Simulation summary

Task: estimate the DFT (PBEsol) result for Nb₁₂Al₅SiC₆ in P-62m, hexagonal.
Answer: near-Fermi-level density of states (DOS, window half-width ≈ 0.4 eV) 0.365 states/eV per atom and alloy formation enthalpy from the P63/mmc parent compounds Nb₂AlC and Nb₂SiC 5.632 meV atom⁻¹

Q: What does r2SCAN meta-GGA give for Nb₃Hf₂VGeSi₂ in Amm2, orthorhombic?
A: The near-Fermi-level density of states (DOS, window half-width ≈ 0.4 eV) is 0.608 states/eV per atom and the alloy formation enthalpy from the P-62m parent compounds Nb₃Hf₃GeSi₂ and Nb₃V₃GeSi₂ is 29.24 meV atom⁻¹.

Task: estimate the DFT-LDA result for V₆CrRu in P4/mmm, tetragonal.
Answer: near-Fermi-level density of states (DOS, window half-width ≈ 0.4 eV) 1.074 states/eV per atom

Q: What does DFT (PBEsol) give for BaRhCoSn₂ in P4/nmm, tetragonal?
A: The near-Fermi-level density of states (DOS, window half-width ≈ 0.4 eV) is 0.868 states/eV per atom.

Q: What does HSE06 hybrid DFT give for Y3C in Immm?
A: The near-Fermi-level density of states (DOS, window half-width ≈ 0.4 eV) is 0.814 states/eV per atom.

Q: What does HSE06 hybrid DFT give for Sr at the Ca position (SrCa) in BaCaLa₂Rh in P2/m, monoclinic (on 1 of 6 sublattice sites)?
A: The near-Fermi-level density of states (DOS, window half-width ≈ 0.4 eV) is 0.786 states/eV per atom.

Q: What does r2SCAN meta-GGA give for Pd at the Ag position (PdAg) (site 3 of 4) in Ba₃Ag₈ in Immm, orthorhombic (6.25% Pd doping)?
A: The near-Fermi-level density of states (DOS, window half-width ≈ 0.4 eV) is 0.351 states/eV per atom.

Q: What does r2SCAN meta-GGA give for a neutral Zn vacancy in Hf4ZnN2 in P21/m (28-atom cell)?
A: The near-Fermi-level density of states (DOS, window half-width ≈ 0.4 eV) is 0.309 states/eV per atom.